pristine Ir(111), Si atom (in Cl3Si; bonded to 3 Cl, and to Ir of the surface) of reacted SiCl4 (split into Cl3Si (on Ir) and Cl (on Ir)), adsorbed at an areal density of 0.98/nm²
functional: r2SCAN+rVV10
remark: other products may be lower
d_min(Si–Cl): 2.06 Å
Si-Cl bond length (max): 2.18 Å
Si–Ir bond length to the surface: 2.27 Å
Δz above the uppermost heavy atom of the adsorbate-free surface: 2.3 Å